| formula | symmetry | case | method | remark | result |
|---|---|---|---|---|---|
| AlMo3 | Pm-3n | vacancy-mediated beryllium diffusion, starting from Be on Mo's site and a vacancy of Mo, whose lowest pair has Be moved to Al's site | RPBE on r2SCAN geometries | not checked against measurements; an upper bound; activation energies built on it missed their lab check | migration barrier in all three dimensions 2.57 eV; peak energy of the highest impurity–vacancy exchange step, measured from the most strongly bound impurity–vacancy pair 2.00 eV |
| 2H-MoS2 | P63/mmc | F on S's site next to interstitial H, 2H polytype, at the measured lattice, charge -1, Cs symmetry, local vibrational mode: the 3rd highest of 4 | r²SCAN | - | H→D isotope shift of the defect's harmonic vibrational frequency -245.6 cm-1; harmonic H/D frequency ratio with the defect's H replaced by D 1.392 |
| gas-phase dissociation TaCl3(OiPr)2⁺ → TaCl3(OiPr) + OiPr⁺ (rearranged) | - | - | ωB97M-V//ωB97X-D3(BJ) | not checked against measurements | ΔE of dissociation at 0 K 0.66 eV |
| F-43m InSb host with lead incorporated at 3.12% of the indium lattice positions (4.5×10²⁰ cm⁻³) | - | periodic array of neutral dopants, at the undoped r2SCAN+rVV10 lattice, no spin-orbit coupling | r²SCAN | not checked against measurements | computed bandgap of the undoped material 0.106 eV |